Simulation summary

compound; system; theory; remark; result
β-trisilicon tetranitride; interstitial H complexed with a N monovacancy (H_i–V_N), N site surrounded by 3 Si atoms averaging 1.74 Å away, m_tot(q = -2) = 0 μB, m_tot(q = -3) = 1 μB; DD-r2SCAN; such values missed their lab check; emission width at 0 K (hole capture at charge -3) 0.65 eV
baddeleyite-type hafnium dioxide; Si replacing Hf complexed with C replacing O (SiHf–CO), O site surrounded by 3 Hf atoms averaging 2.08 Å away, m_tot(q = +3) = 1 μB, m_tot(q = +2) = 0 μB; HSE06; "it has rearranged away from the named sites; such values missed their lab check"; emission width at 0 K (electron capture at charge +3) 0.56 eV